formula; space group; case; functional; energy relative to the unstrained structure [meV/atom]; direction-averaged in-plane stress σ_ip (positive for tension) [GPa]
ordered Cd0.5Zn0.5Te; Pmm2; +1.5% biaxial strain in the (001) plane, other dimensions held; bond-order (force field); 4.199; 1.421